First-principles data

Crystal; System; Theory; Remark; Distance from H to the nearest host atom [Å]; Coordination number of H
added hydrogen atom in amorphous Ti₃₅Si₂₂N₄₃; mean over cells, at the highest saddle of the easiest endless path; DFT (r2SCAN); a learned potential made the glass; 1.64; 3.3